First-principles data

At the rev-vdW-DF2 level, N2H4* → 2 NH2* on Ir(211) shows a N–N distance at the transition state (breaking bond) of 1.78 angstrom, an absolute value of the transition-state imaginary frequency, frozen slab of 411 cm-1, a net atomic Bader charges summed over the adsorbate in the transition state of 0.08 e and a zero-point energy correction to the forward activation energy of -0.10 eV.
At the rev-vdW-DF2 level, NHNH* → 2 NH* on Ru(0001) shows a N–N distance at the transition state (breaking bond) of 1.78 angstrom, an absolute value of the transition-state imaginary frequency, frozen slab of 627 cm-1, a net atomic Bader charges summed over the adsorbate in the transition state of -0.82 e and a zero-point energy correction to the forward activation energy of -0.10 eV.
According to rev-vdW-DF2, the reaction NHN* → NH* + N* on Rh(111) has a N–N distance at the transition state (breaking bond) of 1.79 angstrom, an absolute value of the transition-state imaginary frequency, frozen slab of 577 cm-1, a net atomic Bader charges summed over the adsorbate in the transition state of -0.85 e and a zero-point energy correction to the forward activation energy of -0.08 eV.